formula; space group; case; method; isotropic part of the surface stress tensor (positive for tension) [N/m]
Gd2ZnO4; C2/m, no. 12; (100) facet, outermost layer O, subsurface O and Gd; r2SCAN; 1.6
SrIr2GaSi; P4/nmm, no. 129; (100) facet, outermost layer SrIr2GaSi, subsurface SrIr2GaSi; r2SCAN; 1.9
NbAu; Cmme, no. 67; (111) facet, outermost layer Nb, subsurface Au; r2SCAN; 2.9
alpha-AgF2; Pbca; (010) surface, ending in F over Ag; r2SCAN; -0.7